Simulation summary

Compound; Case; Functional; Remark; ΔE_rxn (separated reactants → adsorbed products) [eV]; Overall energy change of reaction from isolated reactants to isolated products [eV]; Energy of the separated products relative to the separated reactants, with surface annealing [eV]; Energy of desorption of the volatile product [eV]
β-Si3N4(0001) with 6.0 OH and 6.0 NH per nm², carrying the product of O-H* + Ru(cymene)(chd) → O-Ru(cymene)(chd·H)*; reaction Ru(cymene)(chd·H)* + H2 → RuH(cymene)* + chd·H2, 1.50 nm² cell; rev-vdW-DF2//r2SCAN+rVV10; "not checked against measurements; the slab has a lower form"; -0.21; 0.18; 0.06; 0.39